Calculated properties

rev-vdW-DF2 predicts that AlH(CH3)2 on Al/Ir-terminated IrAl(110) in the presence of preadsorbed CH3 (7.8 × 10¹⁴ cm⁻²) (in-plane cell area 1.02 nm²) (remark: an adsorbed state may be short-lived) has an aluminum–carbon bond length in the adsorbate of 1.97 angstrom and an aluminum–hydrogen bond length in the adsorbate of 1.61 angstrom.